Simulation summary

crystal & space group & system & method & remark & result \\
\hline
ZnGaInO4 & P2/m & (Al_Ga–Va_Ga) defect complex, Ga and Zn ordered in rows, charge -2, spin 1/2, about Cs symmetry, nucleus: Ga with 4 O at 1.80 to 1.94 Å, 4.09 Å from the atom with the most spin, mean of 2 alike & r²SCAN on HSE06 geometries & the isotropic part lacks core polarization; in a test radical the isotropic part was over 25% off the all-electron value & ⁶⁹Ga isotropic hyperfine coupling -3.55 MHz; b(⁶⁹Ga) (axial hf term, A∥ = a + 2b) 0.15 MHz \\
CoSi2 & Fm-3m & fluorite phase, relaxed tensile test along [100], constant confining pressure of 8 GPa, σ and ε referenced to the hydrostatically compressed crystal & DFT (r2SCAN) & run without spin, though a magnetic state lies lower at the highest stress; past the first instability in r2SCAN & length of the most stretched Si–Si bond at 30% tensile strain 3.411 Å; length of the most stretched Si–Si bond at 32.5% tensile strain 3.476 Å; length of the most stretched Si–Si bond at 35% tensile strain 3.542 Å; length of the most stretched Si–Si bond at 37.5% tensile strain 3.608 Å; length of the most stretched Si–Si bond at 40% tensile strain 3.673 Å; length of the most stretched Si–Si bond at 42.5% tensile strain 3.739 Å \\